Zr2N2O(101) (I4/mmm) (11.3 Å film) was studied in HSE06, where its E_surf equals 1.0 J/m^2. Within r²SCAN+rVV10, Ru2VMg(110) (P4/mmm) (8.4 Å film) (remark: doubtful: it includes the strain energy of another functional's geometry) is found to have an E_surf of 2.7 J/m^2. Within r2SCAN, the (010) surface of CrSi2 (Fddd) (9.5 Å film) is found to have an E_surf of 1.9 J/m^2. Within PBEsol, VTe4(100) (P4/mcc) (6.4 Å film) is found to have an E_surf of 0.2 J/m^2.